DFT results

| formula | space group | case | theory | remark | result | experiment |
|---|---|---|---|---|---|---|
| Mg4ZrNb3N8 | R-3m | - | mBEEF | - | D(E) averaged from about 0.4 eV below to about 0.4 eV above EF 0.271 states/eV per atom | - |
| SrMg2Rh2 | P4/mbm | - | r2SCAN meta-GGA | - | D(E) averaged from about 0.2 eV below to about 0.2 eV above EF 0.304 states/eV per atom | - |
| AlB2-type MnB2 | - | - | HISS | not the ground state | D(E) averaged from about 0.4 eV below to about 0.4 eV above EF 0.307 states/eV per atom; spin polarization near the Fermi level 37.22 %; maximum local spin moment 3.753 μB | ordered moment 2.6 μB (for Mn, 77 K) |
| Rh5CoAl4 | - | (110) film, about 8 Å thick | DFT (PBEsol) | - | calculated E_gap 0.00 eV | - |
| NiIr2Si2 | C2/m | - | SevenNet-l3i5 (machine-learned potential) | - | average volume per atom 13.9 Å³/atom | - |
| Pt4S3Se5 | Pm | freestanding sheet, 1 layer | r2SCAN+D3(BJ) | doubtful | CBM depth below vacuum 4.38 eV | - |
| Sr3PdCu(100) | P2_1/m | 14.1 Å film | DFT (PBEsol) | - | work function φ 3.10 eV | - |
| MgHgS2(010) | Cm | 7.6 Å film | DFT (PBEsol) | - | mean NN distance 2.404 Å; geometric slab thickness excluding atomic radii 6.857 Å; shortest interatomic distance 2.366 Å | - |
| ScFe4Ga | F-43m | Cu_Fe defect, 1 in 16 | BEEF-vdW | - | D(E) averaged from about 0.4 eV below to about 0.4 eV above EF 0.873 states/eV per atom; spin polarization near the Fermi level -26.55 %; total spin moment ms of the cell 27.22 μB; maximum local spin moment 2.027 μB | - |
| Cs2TlSb(010) | P2_1/m | 4.7 Å film | DFT (PBEsol) | - | CBM depth below vacuum 1.77 eV | - |
| Si4C3Ge | Pmn21 | (100) surface, 8.0 Å film | DFT-LDA | doubtful: it includes the strain energy of another functional's geometry | surface formation energy 1.65 J m-2 | - |
| Mg2Cu3Zn | P63/mmc | Al substituting for Zn, 1 in 6 | PET-OMat-S (machine-learned potential) | - | substitution energy E_sub -0.26 eV | - |
| Ti3Ru2Au | P4/mmm | - | vdW-DF2 | - | calculated E_gap 0.00 eV | - |
| PtAg3 | Pm-3m | - | BEEF-vdW | - | reflectance at 589 nm 61.35 %; refractive index n (λ = 589 nm) 1.705; extinction coefficient at 589 nm 3.214; refractive index n (λ = 193 nm) 1.177; extinction coefficient at 193 nm 1.330 | - |
| LiRh4GaO8 | F-43m | neutral Rh-on-Ga antisite, 56-atom cell | r2SCAN meta-GGA | - | mean outward NN displacement Δr around the defect 0.186 Å; maximum host-atom displacement 0.186 Å | - |
| ScPdSi | P31m | V_Pd (q = 0) defect, 27-atom cell | r2SCAN meta-GGA | - | D(E) averaged from about 0.4 eV below to about 0.4 eV above EF 0.504 states/eV per atom | - |